DFT results

Compound; System; Functional; Remark; log10 of the desorption rate constant in s⁻¹ at 200 °C; log10 of the desorption rate constant in s⁻¹ at 300 °C; log10 of the desorption rate constant in s⁻¹ at 400 °C
NO adsorbed on Mo(321); -; detailed balance with unit sticking on r2SCAN+rVV10//rev-vdW-DF2; "the same calculation in rev-vdW-DF2 missed its lab check on binding energies; some starts fell apart, so it may be short-lived"; -22.6; -15.7; -10.9
Rh(acac)3 adsorbed on the Rh(211) surface; acac: acetylacetonate; detailed balance with unit sticking on rev-vdW-DF2; this method missed its lab check on binding energies; -9.1; -3.9; -0.2
CH₂NH adsorbed on the Ru(10-15) surface; -; detailed balance with unit sticking on r2SCAN+rVV10//rev-vdW-DF2; the same calculation in rev-vdW-DF2 missed its lab check on binding energies; -9.6; -4.9; -1.7